Calculated properties

zincite (zinc monoxide), point defect Ni_Zn, charge +1, spin 3/2, about C3v symmetry, nucleus: Zn with 4 O at 1.95 to 2.04 Å, 3.22 Å from the atom with the most spin, mean of 3 alike
functional: HSE06
remark: the isotropic part lacks core polarization
⁶⁷Zn Fermi contact parameter a: -0.85 MHz
b(⁶⁷Zn) (hyperfine convention A∥ = a + 2b): 0.20 MHz